Simulation summary

When SrZnO<sub>2</sub>(10-10) in P3<sub>1</sub>21 (film 16.3 angstroms in thickness) is calculated with r2SCAN meta-GGA, the surface formation energy is 1.06 J m⁻².